SevenNet-l3i5 (machine-learned potential) predicts that RuPS (space group P21/c) has an atomic volume of 15 A^3/atom.

LDA predicts that a thin film exposing the (001) face of WCr2 intermetallic (about 13 Å thick, with Mo for the outermost Cr) has a work function Φ of 4.4 eV.

BEEF-vdW gives hexagonal SnTi3(10-10) (15.2 Å film) a work function Φ of 4.4 eV.

GW (G0W0@r²SCAN) gives CdTlF2Cl (space group P4mm) a computed widest band gap in the vicinity of the Fermi level of 4.837 eV and a computed gap between the highest occupied and lowest unoccupied levels of 4.837 eV.

r²SCAN predicts that a neutral ruthenium vacancy in NbRu2Fe intermetallic (space group Fm-3m) (32-atom cell) has a N(E) within ~0.4 eV of E_F of 0.485 states/eV per atom, a spin polarisation of the electronic states near the Fermi level of -20.33 %, a cell spin magnetic moment of 36.19 μ_B and a largest local magnetic moment (spin contribution) of 3.419 μ_B.

PBEsol predicts that a thin film exposing the (110) face of titanium rhodium arsenide (TiRhAs) (about 8 Å thick (on the ordered crystal's own axes), with Sb for the outermost As) has a work function Φ of 4.3 eV.

HSE06 predicts that a thin film exposing the (11-20) face of rubidium hexafluororuthenate(V) (about 8 Å thick, with Br for the outermost F) has a computed band gap of 1.9 eV.

r²SCAN predicts that ordered CdSe0.5Te0.5 (space group I-42d) has a K_0 of 46 GPa.

HSE06 gives Pb substituting for In in Y6PtIn2 (space group P-62m) (1 in 6) a N(E) within ~0.4 eV of E_F of 0.965 states/eV per atom.

HSE06 predicts that copper indium ditelluride (space group I-42d) has a computed band gap of 1.0 eV. As measured, it has a band gap of 0.95 eV (chalcopyrite, 298 K).

HSE06 predicts that a neutral Ni vacancy (next to 8 Mo and 4 W) in W3Mo3Ni2 (space group P4mm) (32-atom cell, from the pure elements) (remark: doubtful: it includes the strain energy of another functional's geometry) has a defect formation enthalpy ΔH_f of 3.0 eV.

PBEsol predicts that a freestanding sheet of vanadium telluride (VTe5) (space group Cmcm) (2 layers) (remark: doubtful) has a spin polarisation of the electronic states near the Fermi level of 56.92 %.

HSE06 gives Na2ZrGe2SO6 (space group P-1) (middle pair) a computed widest band gap in the vicinity of the Fermi level of 4.537 eV, a computed gap between the highest occupied and lowest unoccupied levels of 4.537 eV and an E_int of the pair (< 0 for attraction) of -0.578 eV.

HSE06 gives the (001) surface of Sr2Ag (space group C2/m) (22.5 Å film) (remark: doubtful: it includes the strain energy of another functional's geometry) a surface energy σ of 0.4 J m-2.

HSE06 gives the (100) facet of RuIr4 intermetallic (space group I4/m) (15.1 Å film) a work function Φ of 5.1 eV.

r²SCAN+rVV10 gives neutral nickel on the germanium site in strontium nickel germanide (Sr2NiGe) (space group R3m) (28-atom cell, from the pure elements) a defect formation enthalpy ΔH_f of 1.8 eV.

r²SCAN gives tantalum-site molybdenum in LiTaCoGa intermetallic (space group F-43m) (1 in 8) an a-axis lattice constant of 5.866 Å, an average of the 8 shortest interatomic distances from the doping site of 2.517 Å and a change in cell volume per atom of -0.227 %.

PBEsol gives CaAsSe3 (space group P1) a VRH shear modulus G of 11.99 GPa, a Hill Young's modulus E_H of 30.54 GPa and a polycrystalline Poisson's ratio ν (Hill average) of 0.274.

HSE06 gives a neutral Cr vacancy in Ca2CrTaO6 (space group C2/m) (40-atom cell) (remark: not the ground state) a cell spin magnetic moment of 6 μ_B and a largest local magnetic moment (spin contribution) of 1.833 μ_B.

r²SCAN predicts that Sr2Sb2O7 (space group Cmcm) has a formation enthalpy of -2.3 eV atom⁻¹.

RS-DDH gives a neutral boron interstitial in Al3B2P5 (space group R3m) (30-atom cell) (remark: doubtful) a computed widest band gap in the vicinity of the Fermi level of 0.615 eV, a cell spin magnetic moment of 0.500 μ_B and a largest local magnetic moment (spin contribution) of 0.043 μ_B.

HISS gives the (101) facet of beryllium silver iodide (BeAg2I4) (space group I-42m) (11.2 Å film) a computed band gap of 4.3 eV.

PBEsol predicts that MnCs2F2Cl4 (space group I4/mmm) has an atomic volume of 27 A^3/atom.

HSE06 gives the (100) facet of Ru2Rh3Pt4 intermetallic (space group C2/m) (16.4 Å film) (remark: doubtful: it includes the strain energy of another functional's geometry) a surface energy σ of 3.0 J m-2.